{"compound": "Ga₂AlPAs₂", "space_group": "Imm2, No. 44", "system": "(010) facet, film thickness 17.8 Å", "method": "DFT (r2SCAN)", "electron affinity [eV]": 4.20}